{"compound": "reaction H2O* → OH* + H* on Ir(211) precovered with 1.6 hfac per nm²", "system": "1.82 nm² cell, hfac: hexafluoroacetylacetonate", "method": "harmonic transition-state theory on RPBE//rev-vdW-DF2", "decadic logarithm of the forward rate coefficient in s⁻¹ at 200 °C": 7.2, "decadic logarithm of the forward rate coefficient in s⁻¹ at 300 °C": 8.3, "decadic logarithm of the forward rate coefficient in s⁻¹ at 400 °C": 9.1, "lg(k_rev/s⁻¹) at 300 °C, site-normalised, unit coverages": 2.5}
{"compound": "*CH3C(O)2CHC(O)O → *CH3C(O)2CHCO + *O over Rh(100)", "method": "harmonic transition-state theory on rev-vdW-DF2", "remark": "this method missed its lab check on barriers", "decadic logarithm of the forward rate coefficient in s⁻¹ at 200 °C": 2.9, "decadic logarithm of the forward rate coefficient in s⁻¹ at 300 °C": 4.7, "decadic logarithm of the forward rate coefficient in s⁻¹ at 400 °C": 6.1, "lg(k_rev/s⁻¹) at 300 °C, site-normalised, unit coverages": 2.4}